Calculated properties

DFT (PBEsol) run on alpha-Ga2O3 (R-3c), point defect P_O, +5 charge state, P relaxes to an interstitial-like position next to the vacated site finished: on-site force constant of P along the softest direction = 5.0 eV/Å², intermediate principal value of the onsite force-constant tensor Φ_ii of the phosphorus atom = 33.4 eV/Å², on-site force constant of P along the stiffest direction = 45.7 eV/Å²